Ti5Cu [Cmmm] | PBEsol | bulk elastic modulus 122 GPa
Y4GaAs5 [Imm2] | PBEsol | bulk elastic modulus 43 GPa